Simulation summary

diffusion of the Al self-interstitial along the coincidence interface of Al3Sc(111) with Si-terminated 3C-SiC(111), 4:13 supercell match, relative rotation 13.9°, with the strain (4.1% and 4.1%) applied to SiC by DFT-r2SCAN (remark: this method missed its lab check; an idealized interface; metastable, as the host can rebuild around the defect) => E_segr vs the same defect in bulk Al3Sc (<0 = bound) -1.10 eV
diffusion of the Al vacancy along the coincidence interface of Al3Sc(111) with N-terminated TiN(111), 1:4 supercell match, relative rotation 0°, with the strain (-3.4% and -3.4%) applied to TiN by DFT-r2SCAN (remark: this method missed its lab check; an idealized interface) => E_segr vs the same defect in bulk Al3Sc (<0 = bound) -0.48 eV